## threefold-coordinated Si atom with one dangling bond and three N neighbours, near the interface between Si3N4 and the polar faces of Al0.25Ga0.75N, 1.0 Å into the amorphous Si3N4 from interface 2, the N face, (000-1), of Al0.25Ga0.75N against Si3N4, total charge 0, reaction: Si-H + HF → Si-F + H2
HISS results
remark: one path at one site in one model; not checked against measurements
EIS − [E(neutral passivated site) + E(HF, gas)]: -0.33 eV
transition state (TS) energy with the non-interacting neutral passivated defect and HF gas molecule as the reference: 1.72 eV
final-state energy minus the summed energies of the separate neutral passivated site and gas-phase HF molecule: -0.23 eV
reaction energy referenced to isolated reactants, with the products fully separated: -1.31 eV

## Si dangling bond back-bonded to three Si atoms near the Al2O3/Si(001) interface, 0.5 Å into the Si from interface 2, the lower (001) face of Si against Al2O3, total charge 0, reaction: Si-H + HF → Si-F + H2
HSE06 results
remark: one path at one site in one model; not checked against measurements
EIS − [E(neutral passivated site) + E(HF, gas)]: 0.00 eV
transition state (TS) energy with the non-interacting neutral passivated defect and HF gas molecule as the reference: 1.38 eV
final-state energy minus the summed energies of the separate neutral passivated site and gas-phase HF molecule: -0.52 eV
reaction energy referenced to isolated reactants, with the products fully separated: -0.88 eV